First-principles data

crystal, space group, case, functional, remark, result
AgMnSe₄Sn, Imma, "neutral Sn self-interstitial, periodic cell with 28 atoms", DFT (PBEsol), -, D(E) averaged from about 0.4 eV below to about 0.4 eV above E_F 0.343 states/eV per atom; spin polarization near the Fermi level 6.62 %; total magnetization of the cell 13.4 μB; largest local magnetic moment (spin contribution) 3.585 μB
AgCu3V4O12, Im-3, "neutral V-on-Cu antisite, 40-atom cell", r2SCAN+D3(BJ), "doubtful: the cells may be in different spin or electronic states, so their differences needn't come from the stated change", D(E) averaged from about 0.4 eV below to about 0.4 eV above E_F 0.300 states/eV per atom